First-principles data

According to r2SCAN+rVV10, Na2FeSe2 (Ibam) has a density of 3.82 g/cm³, a formation energy with respect to competing phases of 1 meV per atom and an E_coh of 3.47 eV atom⁻¹.